First-principles data

InGaZnO₄ with an amorphous structure, O atom (bonded to 1 In, 1 Ga and 1 Zn; 3.65 Å from the defect) at an O vacancy (charge 0; the missing O was bonded to 2 In and 2 Zn; nearest metals In at 1.4 Å, Zn at 1.8 Å, In at 2.4 Å, Zn at 2.8 Å and In at 3.8 Å) by HSE06 on r²SCAN geometries (remark: such values missed their lab check; a learned potential made the glass) -> ¹⁷O QCC (C_Q) 5.34 MHz